Computed values

With TASK, we obtain for the (110) surface of CsBeCl3 [C2/m] (20.9 Å film) (remark: doubtful: the result may have an error that comes from the set-up or the analysis) a theoretical band gap E$_{g}$ of 7.0 eV.